{"compound": "NbNi₅Ga₄", "space_group": "P3̄m1, #164", "method": "PBEsol, quasi-harmonic to first order", "average linear thermal expansion coefficient at 300 K (PBEsol) [×10⁻⁶ K⁻¹]": 13.6, "mean linear CTE (300–1000 K, PBEsol) [×10⁻⁶ K⁻¹]": 14.3, "PBEsol Grüneisen parameter γ at 300 K": 2.32, "PBEsol temperature derivative of pressure at constant volume at 300 K [MPa/K]": 7.38}
{"compound": "NiMnN", "space_group": "P4/mmm, #123", "method": "PBEsol, quasi-harmonic to first order", "average linear thermal expansion coefficient at 300 K (PBEsol) [×10⁻⁶ K⁻¹]": 6.6, "mean linear CTE (300–1000 K, PBEsol) [×10⁻⁶ K⁻¹]": 8.0, "PBEsol Grüneisen parameter γ at 300 K": 1.27}
{"compound": "K₂LaClF₄", "space_group": "P4/mmm, #123", "method": "PBEsol, quasi-harmonic to first order", "average linear thermal expansion coefficient at 300 K (PBEsol) [×10⁻⁶ K⁻¹]": 32.4, "PBEsol Grüneisen parameter γ at 300 K": 1.63}
{"compound": "Y₂Ru₃Si₅", "space_group": "Ibam, #72", "method": "PBEsol, quasi-harmonic to first order", "average linear thermal expansion coefficient at 300 K (PBEsol) [×10⁻⁶ K⁻¹]": 7.7, "mean linear CTE (300–1000 K, PBEsol) [×10⁻⁶ K⁻¹]": 8.4, "PBEsol Grüneisen parameter γ at 300 K": 1.66, "PBEsol temperature derivative of pressure at constant volume at 300 K [MPa/K]": 3.84}